Simulation summary

Crystal  System  Theory  Remark  Result
amorphous Ga2O3  O atom (bonded to 3 Ga; 3.96 Å from the defect) at interstitial H (charge -1; as H on metal; nearest metals Ga at 1.6 Å, Ga at 2.1 Å, Ga at 2.8 Å, Ga at 2.8 Å and Ga at 3.5 Å)  r2SCAN  not checked against measurements; a learned potential made the glass; usually not the lowest form at this charge; without the cell's charged background, about 0.2 eV higher per unit of positive charge; with the core hole its sign may differ  initial-state O 1s binding energy relative to the average for oxygen in the defect-free film -0.22 eV; O 1s binding energy shift without final-state effects, relative to the same atom in the absence of the defect -0.30 eV
amorphous Si3N4 with 4.3 NH2 and 4.3 NH per nm²  etch step (*N)2(*NH)SiF + HF(g) → (*N)2SiF2 + *NH2 (HF breaking the Si-N back bond (to *NH), with a neighbouring group of the surface as the proton's relay), at the Si that starts bonded to F at 1.61, N at 1.70, N at 1.78 and N at 1.82 Å, whose 1.70 Å bond breaks, 1.16 nm² cell  r²SCAN+rVV10  one patch of a glass that a learned potential made; one site of one small amorphous model; the surface is metastable, as it has a lower form  slab HOMO energy vs. vacuum before the reaction step -4.75 eV; lowest unoccupied orbital energy of the initial slab on the absolute vacuum scale -0.89 eV